First-principles data

With r2SCAN+rVV10, we obtain for the reaction Si-C + NH3 → Si-NH2 + H-C of one molecule with one Si-C bond in a-SiOCN (11 at.% H, Si40O40N18C10H14 supercell) (at one 1.89 Å bond picked for a low transition state, with the attacked Si bonded to 2 O, 1 N and 1 C, and the leaving C to 2 H and 2 Si at angles of 101°, 111° and 118° to the bond) (remark: not checked against measurements; the glass is a bond-switching model) an insertion energy of the intact molecule from the gas phase to a site beside the bond in the empty glass of -0.19 eV.
With r2SCAN+rVV10, we obtain for the reaction Si-CH3 + HF → Si-F + CH4 of one molecule with one Si-CH3 bond in hydrogenated amorphous silicon carbide (SiC:H) with 42% H (modelled as Si40C44H60) (at one 1.86 Å bond picked as typical, with the attacked Si bonded to 4 C, and the leaving C to 3 H and 1 Si at angles of 107°, 113° and 114° to the bond) (remark: not checked against measurements; the glass is a bond-switching model) an insertion energy of the intact molecule from the gas phase to a site beside the bond in the empty glass of -0.09 eV.
Calculations on the reaction Si-O + HF → Si-F + H-O of one molecule with one Si-O bond in porous OSG (SiCOH) network of composition Si27C18O45H54 with three Si atoms for every two methyl groups (at one 1.62 Å bond picked as typical, with the attacked Si bonded to 3 O and 1 C, and the leaving O to 2 Si at an angle of 139° to the bond) with PBE0-D3(BJ) on r2SCAN+rVV10 geometries (remark: not checked against measurements; the glass is a bond-switching model) yield an insertion energy of the intact molecule from the gas phase to a site beside the bond in the empty glass of -0.46 eV.
With r2SCAN on r2SCAN+rVV10 geometries, we obtain for the reaction Si-O + H2 → Si-H + H-O of one molecule with one Si-O bond in amorphous SiO2 with one OH group to six Si (modelled as Si36O75H6) (at one 1.63 Å bond picked for a low transition state, with the attacked Si bonded to 4 O, and the leaving O to 2 Si at an angle of 138° to the bond) (remark: not checked against measurements; the glass is a bond-switching model) an insertion energy of the intact molecule from the gas phase to a site beside the bond in the empty glass of -0.02 eV.
With PBE0-D3(BJ) on r2SCAN+rVV10 geometries, we obtain for the reaction Si-H + HF → Si-F + H2 of one molecule with one Si-H bond in amorphous SiN:H containing 20 at.% hydrogen (modeled as Si44N62H26) (at one 1.49 Å bond picked as typical, with the attacked Si bonded to 1 H and 3 N, and the leaving H to 1 Si) (remark: not checked against measurements; the glass is a bond-switching model) an insertion energy of the intact molecule from the gas phase to a site beside the bond in the empty glass of -0.44 eV.
With rev-vdW-DF2 on r2SCAN+rVV10 geometries, we obtain for the reaction Si-CH3 + HF → Si-F + CH4 of one molecule with one Si-CH3 bond in hydrogenated amorphous silicon carbonitride (SiCN:H) with 39% H (modelled as Si36N22C28H54) (at one 1.87 Å bond picked as typical, with the attacked Si bonded to 2 N and 2 C, and the leaving C to 3 H and 1 Si at angles of 107°, 111° and 115° to the bond) (remark: not checked against measurements; the glass is a bond-switching model) an insertion energy of the intact molecule from the gas phase to a site beside the bond in the empty glass of 0.36 eV.
Calculations on the reaction B-N + HF → B-F + H-N of one molecule with one B-N bond in amorphous SiBCN with 8% H (modelled as Si28B24N54C8H10) (at one 1.45 Å bond picked for a low transition state and for a low product, with the attacked B bonded to 3 N, and the leaving N to 1 H and 2 B at angles of 104° and 118° to the bond) with rev-vdW-DF2 on r2SCAN+rVV10 geometries (remark: not checked against measurements; the glass is a bond-switching model; this glass's gap and easiest reactions may be those of defects) yield an insertion energy of the intact molecule from the gas phase to a site beside the bond in the empty glass of -0.66 eV.
With r2SCAN on r2SCAN+rVV10 geometries, we obtain for the reaction P=O + H2O → P(OH)-OH of one molecule with one P=O bond in borophosphosilicate glass (BPSG) with 3 B and 2 P atoms per 14 Si atoms (Si28B6P4O75 cell) (at one 1.46 Å bond picked for a low product, with the attacked P bonded to 4 O, and the double bond's O to 1 P) (remark: not checked against measurements; the glass is a bond-switching model; other bonds change too) an insertion energy of the intact molecule from the gas phase to a site beside the bond in the empty glass of -0.84 eV.